DFT results

With DFT-PBEsol, we obtain for the CrTiCN (11-20) surface (R3m, no. 160) (film 5.9 angstroms in thickness) (remark: not the ground state) an average distance from each atom to its closest neighbor of 1.877 Å, a slab thickness between the outermost nuclei of 4.498 Å and a minimum nearest-neighbour distance of 1.817 Å.

With PBE+D3(BJ), we obtain for a 2D slab of MoSeTe (R3m, no. 160) (1-layer) an energy of cleavage of 0.61 J/m².

Calculations on Ta3Hf2C5 (Immm, no. 71) with PET-MAD-S 1.6 (machine-learned potential) yield a ΔHf of -0.91 eV/atom.

Calculations on AlScYN3 (P3m1, no. 156) with DFT-HSE06 yield a calculated largest gap near EF of 1.370 eV and a calculated energy gap between occupied and unoccupied states of 1.370 eV.

Calculations on AuNa2As (Cmcm, no. 63) with PBE+D3 yield an average volume per atom of 22.4 Å3/atom.

With DFT (LDA), we obtain for a 2D slab of 1T-TiSe2 (2-layer slab) a work function of 5.48 eV.

With DFT-r2SCAN, we obtain for the point defect As_Ge in Ge-IV (site fraction 1/32) a mean density of states in a window of roughly ±0.4 eV centred on EF of 0.236 states/eV per atom.

With DFT (LDA), we obtain for the (11-20) surface of Na2MnN2 (P-3m1) (8.9 Å film) a mean density of states in a window of roughly ±0.2 eV centred on EF of 0.337 states/eV per atom, a spin polarisation in the vicinity of the Fermi level of -4.43 % and a largest on-site spin moment of 2.438 Bohr magnetons.

With LAK, we obtain for Rb2MgCaF6 (Fm-3m, no. 225) an average volume per atom of 15.2 Å3/atom.

Calculations on the SnPbSTe (11-20) surface (R3m, no. 160) (film 4.3 angstroms in thickness) with DFT-PBEsol yield an average distance from each atom to its closest neighbor of 2.716 Å, a slab thickness between the outermost nuclei of 2.171 Å and a minimum nearest-neighbour distance of 2.603 Å.

With DFT (LDA), we obtain for a 2D slab of AlSe (C2/m, no. 12) (3-layer slab) an energy of cleavage of 0.17 J/m².

With rev-vdW-DF2, we obtain for a 2D slab of 2H-TaS2 (2-layer slab) a mean density of states in a window of roughly ±0.2 eV centred on EF of 0.753 states/eV per atom.